First-principles data

* Pb₈SeTe₇ in C2/m, #12, +0.8% strain applied along the [010] axis: PBE conduction-band effective mass 0.14 m0
* MgCd₃Zn₃Se₇ in R3m, #160: LAK computed band gap E_g 1.8 eV